{"formula": "Cr2VBO6", "sg": "P21/c", "xc": "DFT (r2SCAN)", "shear modulus [GPa]": 114, "Young's modulus [GPa]": 290}
{"formula": "BaCu3", "sg": "R-3m", "xc": "DFT (r2SCAN)", "shear modulus [GPa]": 22, "Young's modulus [GPa]": 58}